NbNi2Al in #194; PET-OMat-S (machine-learned potential); B0 174 GPa
GaAl5PAs5 in Pmm2, neutral Al-on-As antisite (site 2 of 5), 24-atom cell, from the pure elements; DFT-r2SCAN; energy of formation 3.46 eV
H3CdSI3 in P1, sheet, 1 layer; HSE06+D3; thickness d from the bottommost to the topmost atom 3.369 Å; a 4.544 Å; b lattice parameter 8.847 Å
LiBa2CuP2 (11-20) surface in #187, 10.7 Å film; WC; ionization potential 2.54 eV
Y4AlS3 in #65, phosphorus substitutional on sulfur (site 2 of 2), 1 in 12; HISS; average DOS within approximately ±0.4 eV of the Fermi level 0.252 states/eV per atom
MgNi6Ga8 in R-3, (0001) surface, 9.6 Å film; r2SCAN-L; work function 4.51 eV
Hf4NbC2N3 (0 1 0) surface in #8, 4.5 Å film; DFT-HSE06; average DOS within approximately ±0.2 eV of the Fermi level 0.267 states/eV per atom
PdNi4In in F-43m, Cu substituting for Ni, 6.25% Cu; DFT-r2SCAN; a 6.724 Å; ⟨d⟩ from the doped site to its 6 NNs 2.393 Å; ΔV/V (per-atom volumes) 0.423 %